{"compound": "NiTeO₃", "space_group": "Pnma, orthorhombic", "method": "HSE06, on the structure from r2SCAN+U", "ε∞": 5.04}